Computed values

r2SCAN run on BeO (P63mc), inclusion of four cubically stacked layers on (0001), both faces together, repeated every 52 Å (remark: not checked against measurements) finished: calculated band-gap shrinkage = 0.550 eV, VBM shift relative to the perfect crystal = 0.105 eV, conduction band minimum relative to that of the pristine bulk = -0.445 eV